Computed values

MoWS2Te2, neutral S antisite on the Te site (S_Te) (next to 2 Mo and 1 W) in a sheet, relative to the pure elements, supercell of 36 atoms
functional: HSE06
E_f: -1.4 eV

Zn2PtZr (F-43m, #216)
functional: r2SCAN+SOC
enthalpy of formation: -0.6 eV/atom